Simulation summary

| formula | space group | method | result | experimental value |
|---|---|---|---|---|
| perovskite strontium germanate | - | revPBE | lattice parameter a 3.881 Å | - |
| Cs2AgVS4 | Fddd | PBEsol | heat of formation -1.01 eV per atom | - |
| tetragonal dimanganese boride | - | PET-OMat (a learned potential that was trained on PBE), at its own relaxed structure and not DFT's | heat of formation -0.38 eV per atom | formation enthalpy = -91.6 kJ/mol (tetragonal, 298 K) |
| manganese metasilicate clinopyroxene | - | r2SCAN | isotropic modulus of rigidity 47.2 GPa; isotropic Young's modulus 121 GPa; isotropic transverse contraction ratio 0.284; elastic constant C11 193 GPa; elastic constant C12 87.5 GPa; elastic constant C13 88.2 GPa | - |